Computed values

Crystal	System	Method	Remark	Solute segregation energy, referenced to a substitutional site in bulk Mo (negative values favour segregation) [eV]
Sb at the Σ5 (001) twist grain boundary in bcc Mo	substituting on the most open Mo site, one solute atom per 0.99 nm²	r²SCAN	this method missed its lab check	-0.79